| formula | case | method | remark | activation energy for molecular desorption from the Arrhenius equation at 250 °C [eV] | lg(k_des/s⁻¹), molecular desorption, T = 150 °C | lg(k_des/s⁻¹), molecular desorption, T = 250 °C |
|---|---|---|---|---|---|---|
| a-HfO2 with an OH site density of 6.7 sites/nm² | (cyclopentadienyl)tris(dimethylamido)zirconium adsorbed on a full inhibitor layer of aniline (bound by aniline + OH* → C6H6N* + H2O; 4.2 per nm²), surface cell area 1.19 nm² | transition-state theory on HSE06-D3(BJ)//r²SCAN+rVV10 | not checked against measurements; one patch of a glass that a learned potential made; with estimated vibrations | 0.68 | 10.8 | 12.4 |